Calculated properties

Task: estimate the PBEsol result for V7Rh in I4/mmm (-2% biaxial strain in the (001) plane).
Answer: energy relative to the unstrained structure 12.14 meV atom⁻¹ and average in-plane stress (σxx + σyy)/2 (tensile > 0) -7.981 GPa

Q: What does r2SCAN give for orthorhombic W3MoO12 in Pmm2 (-1% biaxial strain in the (010) plane)?
A: The energy relative to the unstrained structure is 2.344 meV atom⁻¹ and the average in-plane stress (σxx + σyy)/2 (tensile > 0) is -2.440 GPa.

Q: What does PBEsol give for orthorhombic Ti5Al in Cmmm (-0.8% biaxial strain in the (001) plane)?
A: The energy relative to the unstrained structure is 1.005 meV atom⁻¹ and the average in-plane stress (σxx + σyy)/2 (tensile > 0) is -1.165 GPa.

Q: What does PBEsol give for Li2HPS4 in P1 (-3% uniaxial strain along [100])?
A: The energy relative to the unstrained structure is 0.528 meV atom⁻¹ and the uniaxial stress (tension positive) is -0.394 GPa.

Q: What does PET-MAD-S 1.6 (machine-learned potential) give for YGa3 in Pm-3m (-3% biaxial strain in the (001) plane, other dimensions held)?
A: The energy relative to the unstrained structure is 17.58 meV atom⁻¹ and the average in-plane stress (σxx + σyy)/2 (tensile > 0) is -5.221 GPa.

Task: estimate the PET-OMAD-S (machine-learned potential) result for orthorhombic LaInO3 in Pnma (+1.2% biaxial strain in the (001) plane).
Answer: energy relative to the unstrained structure 2.538 meV atom⁻¹ and average in-plane stress (σxx + σyy)/2 (tensile > 0) 2.323 GPa

Q: What does PET-OMat-S (machine-learned potential) give for Ba2ScTaO6 in P4/mmm (-0.5% uniaxial strain along [001])?
A: The energy relative to the unstrained structure is 0.217 meV atom⁻¹ and the uniaxial stress (tension positive) is -0.974 GPa.

Task: estimate the HSE06 result for orthorhombic Li9BiSb2 in Immm (+1.5% biaxial strain in the (001) plane).
Answer: energy relative to the unstrained structure 2.174 meV atom⁻¹ and average in-plane stress (σxx + σyy)/2 (tensile > 0) 1.268 GPa